{"compound": "low-density a-InGaZnO₄ (ρ = 5.24 g/cm³)", "system": "In atom (neighbours O at 2.06, 2.15 and 2.21 Å; nearest metal In at 3.29 Å; 2.86 Å from the defect) with the most spin in its sphere at an O vacancy holding one H (charge 0; as H on metal; the missing O was bonded to 2 In and 1 Ga; nearest metals Ga at 1.9 Å, In at 2.3 Å, In at 2.4 Å, In at 2.9 Å and Ga at 3.2 Å)", "method": "HSE06 on r2SCAN geometries", "remark": "not checked against measurements; a learned potential made the glass; this method's Ga and In couplings were 30 to 70% too small in two measured radicals; the isotropic part lacks core polarization; this form is never the stable one in HSE06", "isotropic ¹¹⁵In hyperfine coupling [MHz]": 7090, "principal ¹¹⁵In hyperfine value (smallest in size) [MHz]": 7029, "principal ¹¹⁵In hyperfine value (middle in size) [MHz]": 7041, "principal ¹¹⁵In hyperfine value (largest in size) [MHz]": 7199}
{"compound": "amorphous indium-gallium oxide (1:2 In:Ga)", "system": "In atom (neighbours O at 2.09, 2.10, 2.15, 2.16, 2.26 and 2.39 Å; nearest metal In at 3.06 Å; 4.87 Å from the defect) at an O vacancy with one H 2.4 Å away (charge 0; as H on metal; the missing O was bonded to 2 In and 1 Ga; the metals nearest to the vacant site are Ga at 1.7 Å, In at 2.0 Å, In at 2.6 Å, In at 3.1 Å and Ga at 3.5 Å)", "method": "LAK on r2SCAN geometries", "remark": "not checked against measurements; a learned potential made the glass; the isotropic part lacks core polarization; this form is never the stable one in HSE06", "isotropic ¹¹⁵In hyperfine coupling [MHz]": 119, "principal ¹¹⁵In hyperfine value (smallest in size) [MHz]": 116, "principal ¹¹⁵In hyperfine value (middle in size) [MHz]": 116, "principal ¹¹⁵In hyperfine value (largest in size) [MHz]": 124}
{"compound": "amorphous 4:1:1 indium-gallium-zinc oxide", "system": "In atom (neighbours O at 2.07, 2.11, 2.12 and 2.29 Å; H at 2.40 Å; nearest metal Zn at 2.90 Å; 1.94 Å from the defect) at an O vacancy with one H 3.5 Å away (charge 0; as H on metal; the missing O was bonded to 2 In, 1 Ga and 1 Zn; the metals nearest to the vacant site are Zn at 1.9 Å, In at 1.9 Å, Zn at 2.7 Å, In at 2.7 Å and In at 3.5 Å)", "method": "HSE06 on r2SCAN geometries", "remark": "not checked against measurements; a learned potential made the glass; it may ionize in a larger cell; this method's Ga and In couplings were 30 to 70% too small in two measured radicals; the isotropic part lacks core polarization; this form is never the stable one in HSE06", "isotropic ¹¹⁵In hyperfine coupling [MHz]": 1728, "principal ¹¹⁵In hyperfine value (smallest in size) [MHz]": 1669, "principal ¹¹⁵In hyperfine value (middle in size) [MHz]": 1671, "principal ¹¹⁵In hyperfine value (largest in size) [MHz]": 1844}
{"compound": "amorphous indium-zinc oxide (5:1 In:Zn)", "system": "In atom (neighbours O at 2.08, 2.09, 2.13 and 2.17 Å; H at 2.24 Å; nearest metal Zn at 3.12 Å; 2.11 Å from the defect) at an O vacancy with one H 2.3 Å away (charge 0; as H on metal; the missing O was bonded to 3 In; the metals nearest to the vacant site are In at 1.9 Å, In at 2.1 Å, In at 2.2 Å, In at 2.9 Å and In at 3.3 Å)", "method": "HSE06 on r2SCAN geometries", "remark": "not checked against measurements; a learned potential made the glass; it may ionize in a larger cell; this method's Ga and In couplings were 30 to 70% too small in two measured radicals; the isotropic part lacks core polarization; this form is never the stable one in HSE06", "isotropic ¹¹⁵In hyperfine coupling [MHz]": 1143, "principal ¹¹⁵In hyperfine value (smallest in size) [MHz]": 1097, "principal ¹¹⁵In hyperfine value (middle in size) [MHz]": 1099, "principal ¹¹⁵In hyperfine value (largest in size) [MHz]": 1234}